Simulation summary

compound & space group & functional & result \\
\hline
CoTi2Ge & Pmc2_1 & PET-OMat-S (machine-learned potential) & isotropic shear modulus μ (Hill approximation) 59.28 GPa; Young's modulus E in the Hill approximation 156.2 GPa; highest phonon frequency at q = 0 for the cell used in the calculation 291.8 1/cm; Poisson's ratio (Hill) 0.317; polycrystalline longitudinal sound velocity 5.924 km/s; vt (polycrystal) 3.066 km/s \\
Sn3CaSe4 & Pm-3m & DFT-r2SCAN & isotropic shear modulus μ (Hill approximation) 30.16 GPa; Young's modulus E in the Hill approximation 76.05 GPa; Poisson's ratio (Hill) 0.261; polycrystalline longitudinal sound velocity 4.135 km/s; vt (polycrystal) 2.352 km/s; θD^el 259.1 K \\
GaAl3Mn16Ti4 & P-43m & PET-OMat-S (machine-learned potential) & isotropic shear modulus μ (Hill approximation) 67.13 GPa; Young's modulus E in the Hill approximation 179.8 GPa; highest phonon frequency at q = 0 for the cell used in the calculation 382.1 1/cm; excess enthalpy over a mechanical mixture of F-43m TiMn4Al and F-43m TiMn4Ga -0.467 meV per atom; Poisson's ratio (Hill) 0.339; polycrystalline longitudinal sound velocity 6.354 km/s \\
Al4Ni2Co3Ru3 & P2/m & SevenNet-l3i5 (machine-learned potential) & isotropic shear modulus μ (Hill approximation) 71.87 GPa; Young's modulus E in the Hill approximation 192.7 GPa; Poisson's ratio (Hill) 0.341; polycrystalline longitudinal sound velocity 6.130 km/s; vt (polycrystal) 3.014 km/s; θD^el 436.1 K \\
KMgSbBr5Cl & P1 & PET-OMat-S (machine-learned potential) & isotropic shear modulus μ (Hill approximation) 5.42 GPa; Young's modulus E in the Hill approximation 14.24 GPa; highest phonon frequency at q = 0 for the cell used in the calculation 254.2 1/cm; excess enthalpy over a mechanical mixture of P312 KMgSbCl6 and P312 KMgSbBr6 -0.058 meV per atom; Poisson's ratio (Hill) 0.314; polycrystalline longitudinal sound velocity 2.492 km/s \\
AgCuNa4Cl6 & Cmmm & DFT-PBEsol & isotropic shear modulus μ (Hill approximation) 13.88 GPa; Young's modulus E in the Hill approximation 36.17 GPa; highest phonon frequency at q = 0 for the cell used in the calculation 250.0 1/cm; Poisson's ratio (Hill) 0.303; polycrystalline longitudinal sound velocity 3.910 km/s; vt (polycrystal) 2.079 km/s \\
Ni3CoTaZr & R3m & EAM (force field) & isotropic shear modulus μ (Hill approximation) 67.57 GPa; Young's modulus E in the Hill approximation 177.9 GPa; highest phonon frequency at q = 0 for the cell used in the calculation 397.7 1/cm; excess enthalpy over a mechanical mixture of F-43m ZrTaCo4 and F-43m ZrTaNi4 0.920 meV per atom; Poisson's ratio (Hill) 0.317; polycrystalline longitudinal sound velocity 4.854 km/s \\
ZnCa2BaSe4 & Cmcm & MACE-MPA-0 (machine-learned potential) & isotropic shear modulus μ (Hill approximation) 22.63 GPa; Young's modulus E in the Hill approximation 57.86 GPa; Poisson's ratio (Hill) 0.279 \\
Sn2CdPbS4 & Pm & rVV10 & isotropic shear modulus μ (Hill approximation) 16.85 GPa; Young's modulus E in the Hill approximation 43.70 GPa; Poisson's ratio (Hill) 0.296 \\
Al2Te2S3 & C2/m & r2SCAN+D3(BJ) & isotropic shear modulus μ (Hill approximation) 12.36 GPa; Young's modulus E in the Hill approximation 31.16 GPa; Poisson's ratio (Hill) 0.260 \\
Ti2Ru6B & Fm-3m & PET-MAD-S 1.6 (machine-learned potential) & isotropic shear modulus μ (Hill approximation) 30.28 GPa; Young's modulus E in the Hill approximation 87.22 GPa; elastic constant C11 244.6 GPa; elastic constant C12 242.8 GPa; elastic constant C44 96.62 GPa; highest phonon frequency at q = 0 for the cell used in the calculation 700.4 1/cm \\
FeCo4PdPt5Cu & Pm & EAM (force field) & isotropic shear modulus μ (Hill approximation) 62.00 GPa; Young's modulus E in the Hill approximation 169.9 GPa; highest phonon frequency at q = 0 for the cell used in the calculation 249.8 1/cm; excess enthalpy over a mechanical mixture of Pmm2 FeCo4Pt6Cu and Pmm2 FeCo4Pd6Cu 4.215 meV per atom; Poisson's ratio (Hill) 0.370; polycrystalline longitudinal sound velocity 4.418 km/s \\